Calculated properties

Ba₂NF (R3̄m, no. 166), p-type carriers by r2SCAN with spin–orbit coupling (remark: The undoped crystal's own electrons and holes change the coefficient by 10 μV/K or more up to 10¹⁹ per cm³ at 900 K, and the second set's often at heavier doping and lower temperature too. Those values, of which some even have their sign reversed, hang on the gap, and on giving electrons and holes the same relaxation time. r2SCAN usually makes a gap too narrow. HSE06 gives these bands a gap of 1.89 eV) -> Seebeck coefficient at 600 K and a carrier concentration of 1e+18 cm⁻³ 851 μV/K, Seebeck coefficient at 600 K and a carrier concentration of 1e+19 cm⁻³ 654 μV/K, Seebeck coefficient at 600 K and a carrier concentration of 1e+20 cm⁻³ 455 μV/K, Seebeck coefficient at 600 K and a carrier concentration of 1e+21 cm⁻³ 256 μV/K
CaH₄P₂O₈ (calcium dihydrogen phosphate) (P1̄, no. 2), electrons in the conduction band by r2SCAN with spin–orbit coupling -> Seebeck coefficient at 600 K and a carrier concentration of 1e+18 cm⁻³ -498 μV/K, Seebeck coefficient at 600 K and a carrier concentration of 1e+19 cm⁻³ -302 μV/K, Seebeck coefficient at 600 K and a carrier concentration of 1e+20 cm⁻³ -127 μV/K
rhombohedral calcium uranate, electrons in the conduction band by r2SCAN with spin–orbit coupling (remark: The electrons are so heavy that they may hop rather than move in bands, which the calculation assumes) -> Seebeck coefficient at 600 K and a carrier concentration of 1e+18 cm⁻³ -861 μV/K, Seebeck coefficient at 600 K and a carrier concentration of 1e+19 cm⁻³ -663 μV/K, Seebeck coefficient at 600 K and a carrier concentration of 1e+20 cm⁻³ -464 μV/K, Seebeck coefficient at 600 K and a carrier concentration of 1e+21 cm⁻³ -265 μV/K
Sm₄N₂S₃ (C2/m, no. 12), p-type carriers by r2SCAN with spin–orbit coupling -> Seebeck coefficient at 600 K and a carrier concentration of 1e+18 cm⁻³ 615 μV/K, Seebeck coefficient at 600 K and a carrier concentration of 1e+19 cm⁻³ 418 μV/K, Seebeck coefficient at 600 K and a carrier concentration of 1e+20 cm⁻³ 227 μV/K, Seebeck coefficient at 600 K and a carrier concentration of 1e+21 cm⁻³ 74 μV/K
LiB₆C (Amm2, no. 38), electrons in the conduction band by HSE06 with spin–orbit coupling -> Seebeck coefficient at 600 K and a carrier concentration of 1e+18 cm⁻³ -440 μV/K, Seebeck coefficient at 600 K and a carrier concentration of 1e+19 cm⁻³ -247 μV/K, Seebeck coefficient at 600 K and a carrier concentration of 1e+20 cm⁻³ -89 μV/K
Rb₂PtTe₂ (Immm, no. 71), p-type carriers by r2SCAN with spin–orbit coupling (remark: The undoped crystal's own electrons and holes change the coefficient by 10 μV/K or more up to 10¹⁹ per cm³ at 900 K, and the second set's often at heavier doping and lower temperature too. Those values hang on the gap, and on giving electrons and holes the same relaxation time. r2SCAN usually makes a gap too narrow. HSE06 gives these bands a gap of 1.57 eV) -> Seebeck coefficient at 600 K and a carrier concentration of 1e+18 cm⁻³ 776 μV/K, Seebeck coefficient at 600 K and a carrier concentration of 1e+19 cm⁻³ 578 μV/K, Seebeck coefficient at 600 K and a carrier concentration of 1e+20 cm⁻³ 379 μV/K, Seebeck coefficient at 600 K and a carrier concentration of 1e+21 cm⁻³ 182 μV/K
SrMgF₄ (strontium magnesium fluoride) (Cmcm, no. 63), electrons in the conduction band by r2SCAN with spin–orbit coupling -> Seebeck coefficient at 600 K and a carrier concentration of 1e+18 cm⁻³ -514 μV/K, Seebeck coefficient at 600 K and a carrier concentration of 1e+19 cm⁻³ -318 μV/K, Seebeck coefficient at 600 K and a carrier concentration of 1e+20 cm⁻³ -139 μV/K
ZnAl2Te3Se (P1), electrons by HSE06 with spin–orbit coupling -> Seebeck coefficient at 600 K and a carrier concentration of 1e+18 cm⁻³ -459 μV/K, Seebeck coefficient at 600 K and a carrier concentration of 1e+19 cm⁻³ -272 μV/K, Seebeck coefficient at 600 K and a carrier concentration of 1e+20 cm⁻³ -136 μV/K, Seebeck coefficient at 600 K and a carrier concentration of 1e+21 cm⁻³ -73 μV/K
ScF₃ (scandium trifluoride) (P6/mmm, no. 191), electrons in the conduction band by HSE06 with spin–orbit coupling -> Seebeck coefficient at 600 K and a carrier concentration of 1e+18 cm⁻³ -770 μV/K, Seebeck coefficient at 600 K and a carrier concentration of 1e+19 cm⁻³ -572 μV/K, Seebeck coefficient at 600 K and a carrier concentration of 1e+20 cm⁻³ -374 μV/K, Seebeck coefficient at 600 K and a carrier concentration of 1e+21 cm⁻³ -180 μV/K
La₃AsS₆ (Cmc2₁, no. 36), electrons in the conduction band by HSE06 with spin–orbit coupling -> Seebeck coefficient at 600 K and a carrier concentration of 1e+18 cm⁻³ -692 μV/K, Seebeck coefficient at 600 K and a carrier concentration of 1e+19 cm⁻³ -494 μV/K, Seebeck coefficient at 600 K and a carrier concentration of 1e+20 cm⁻³ -297 μV/K, Seebeck coefficient at 600 K and a carrier concentration of 1e+21 cm⁻³ -106 μV/K
Li₈SiO₆ (octalithium silicate) (P6₃cm, no. 185), p-type carriers by HSE06 with spin–orbit coupling (remark: The holes are so heavy that they may hop rather than move in bands, which the calculation assumes) -> Seebeck coefficient at 600 K and a carrier concentration of 1e+18 cm⁻³ 853 μV/K, Seebeck coefficient at 600 K and a carrier concentration of 1e+19 cm⁻³ 655 μV/K, Seebeck coefficient at 600 K and a carrier concentration of 1e+20 cm⁻³ 457 μV/K, Seebeck coefficient at 600 K and a carrier concentration of 1e+21 cm⁻³ 260 μV/K
NaDyS₂ (R3̄m, no. 166), p-type carriers by r2SCAN with spin–orbit coupling -> Seebeck coefficient at 600 K and a carrier concentration of 1e+18 cm⁻³ 694 μV/K, Seebeck coefficient at 600 K and a carrier concentration of 1e+19 cm⁻³ 496 μV/K, Seebeck coefficient at 600 K and a carrier concentration of 1e+20 cm⁻³ 308 μV/K, Seebeck coefficient at 600 K and a carrier concentration of 1e+21 cm⁻³ 150 μV/K
SrCaS₆ (C2, no. 5), electrons in the conduction band by r2SCAN with spin–orbit coupling -> Seebeck coefficient at 600 K and a carrier concentration of 1e+18 cm⁻³ -654 μV/K, Seebeck coefficient at 600 K and a carrier concentration of 1e+19 cm⁻³ -457 μV/K, Seebeck coefficient at 600 K and a carrier concentration of 1e+20 cm⁻³ -273 μV/K, Seebeck coefficient at 600 K and a carrier concentration of 1e+21 cm⁻³ -130 μV/K
arsenopyrite-type RuSbTe (P2₁/c, no. 14), electrons in the conduction band by r2SCAN with spin–orbit coupling (remark: The undoped crystal's own electrons and holes change the coefficient by 10 μV/K or more up to 10¹⁸ per cm³ at 600 K and up to 10¹⁹ at 900 K, and the second set's often at heavier doping and lower temperature too. Those values, of which some even have their sign reversed, hang on the gap, and on giving electrons and holes the same relaxation time. r2SCAN usually makes a gap too narrow. HSE06 gives these bands a gap of 1.05 eV) -> Seebeck coefficient at 600 K and a carrier concentration of 1e+18 cm⁻³ -544 μV/K, Seebeck coefficient at 600 K and a carrier concentration of 1e+19 cm⁻³ -548 μV/K, Seebeck coefficient at 600 K and a carrier concentration of 1e+20 cm⁻³ -355 μV/K, Seebeck coefficient at 600 K and a carrier concentration of 1e+21 cm⁻³ -177 μV/K
CaSn2S3 (I4/mmm), holes by r2SCAN with spin–orbit coupling (remark: The undoped crystal's own electrons and holes change the coefficient by 10 μV/K or more up to 10¹⁹ per cm³ at 600 K and up to 10¹⁹ at 900 K, and the second set's often at heavier doping and lower temperature too. Those values hang on the gap, and on giving electrons and holes the same relaxation time. r2SCAN usually makes a gap too narrow. HSE06 gives these bands a gap of 0.47 eV) -> Seebeck coefficient at 600 K and a carrier concentration of 1e+18 cm⁻³ 182 μV/K, Seebeck coefficient at 600 K and a carrier concentration of 1e+19 cm⁻³ 265 μV/K, Seebeck coefficient at 600 K and a carrier concentration of 1e+20 cm⁻³ 119 μV/K
wurtzite zinc(II) selenide, electrons in the conduction band by r2SCAN with spin–orbit coupling -> Seebeck coefficient at 600 K and a carrier concentration of 1e+18 cm⁻³ -325 μV/K, Seebeck coefficient at 600 K and a carrier concentration of 1e+19 cm⁻³ -147 μV/K, Seebeck coefficient at 600 K and a carrier concentration of 1e+20 cm⁻³ -44 μV/K
LaBS₃ (Pna2₁, no. 33), p-type carriers by r2SCAN with spin–orbit coupling -> Seebeck coefficient at 600 K and a carrier concentration of 1e+18 cm⁻³ 792 μV/K, Seebeck coefficient at 600 K and a carrier concentration of 1e+19 cm⁻³ 594 μV/K, Seebeck coefficient at 600 K and a carrier concentration of 1e+20 cm⁻³ 396 μV/K, Seebeck coefficient at 600 K and a carrier concentration of 1e+21 cm⁻³ 198 μV/K
BPS₄ (boron thiophosphate) (I222, no. 23), electrons in the conduction band by r2SCAN with spin–orbit coupling -> Seebeck coefficient at 600 K and a carrier concentration of 1e+18 cm⁻³ -643 μV/K, Seebeck coefficient at 600 K and a carrier concentration of 1e+19 cm⁻³ -445 μV/K, Seebeck coefficient at 600 K and a carrier concentration of 1e+20 cm⁻³ -250 μV/K, Seebeck coefficient at 600 K and a carrier concentration of 1e+21 cm⁻³ -88 μV/K
LaPS (Pnma, no. 62), electrons in the conduction band by HSE06 with spin–orbit coupling -> Seebeck coefficient at 600 K and a carrier concentration of 1e+18 cm⁻³ -440 μV/K, Seebeck coefficient at 600 K and a carrier concentration of 1e+19 cm⁻³ -248 μV/K, Seebeck coefficient at 600 K and a carrier concentration of 1e+20 cm⁻³ -87 μV/K
Ba₄Au₂AsP (P2/m, no. 10), electrons in the conduction band by r2SCAN with spin–orbit coupling (remark: The undoped crystal's own electrons and holes change the coefficient by 10 μV/K or more up to 10¹⁸ per cm³ at 600 K and up to 10¹⁹ at 900 K, and the second set's often at heavier doping and lower temperature too. Those values hang on the gap, and on giving electrons and holes the same relaxation time. r2SCAN usually makes a gap too narrow. HSE06 gives these bands a gap of 0.93 eV) -> Seebeck coefficient at 600 K and a carrier concentration of 1e+18 cm⁻³ -528 μV/K, Seebeck coefficient at 600 K and a carrier concentration of 1e+19 cm⁻³ -348 μV/K, Seebeck coefficient at 600 K and a carrier concentration of 1e+20 cm⁻³ -171 μV/K, Seebeck coefficient at 600 K and a carrier concentration of 1e+21 cm⁻³ -56 μV/K
tetragonal LaVO4 (I41/amd), electrons by r2SCAN with spin–orbit coupling -> Seebeck coefficient at 600 K and a carrier concentration of 1e+18 cm⁻³ -615 μV/K, Seebeck coefficient at 600 K and a carrier concentration of 1e+19 cm⁻³ -417 μV/K, Seebeck coefficient at 600 K and a carrier concentration of 1e+20 cm⁻³ -226 μV/K, Seebeck coefficient at 600 K and a carrier concentration of 1e+21 cm⁻³ -77 μV/K
Sc₂P₃N₇ (P4̄2₁m, no. 113), electrons in the conduction band by r2SCAN with spin–orbit coupling -> Seebeck coefficient at 600 K and a carrier concentration of 1e+18 cm⁻³ -615 μV/K, Seebeck coefficient at 600 K and a carrier concentration of 1e+19 cm⁻³ -418 μV/K, Seebeck coefficient at 600 K and a carrier concentration of 1e+20 cm⁻³ -226 μV/K, Seebeck coefficient at 600 K and a carrier concentration of 1e+21 cm⁻³ -75 μV/K
LaBi3S6 (P21/m), electrons by r2SCAN with spin–orbit coupling (remark: The undoped crystal's own electrons and holes change the coefficient by 10 μV/K or more up to 10¹⁸ per cm³ at 900 K, and the second set's often at heavier doping and lower temperature too. Those values hang on the gap, and on giving electrons and holes the same relaxation time. r2SCAN usually makes a gap too narrow. HSE06 gives these bands a gap of 1.32 eV) -> Seebeck coefficient at 600 K and a carrier concentration of 1e+18 cm⁻³ -593 μV/K, Seebeck coefficient at 600 K and a carrier concentration of 1e+19 cm⁻³ -396 μV/K, Seebeck coefficient at 600 K and a carrier concentration of 1e+20 cm⁻³ -204 μV/K, Seebeck coefficient at 600 K and a carrier concentration of 1e+21 cm⁻³ -30 μV/K
CsLiBr2 (P4/nmm), holes by r2SCAN with spin–orbit coupling -> Seebeck coefficient at 600 K and a carrier concentration of 1e+18 cm⁻³ 716 μV/K, Seebeck coefficient at 600 K and a carrier concentration of 1e+19 cm⁻³ 517 μV/K, Seebeck coefficient at 600 K and a carrier concentration of 1e+20 cm⁻³ 320 μV/K, Seebeck coefficient at 600 K and a carrier concentration of 1e+21 cm⁻³ 130 μV/K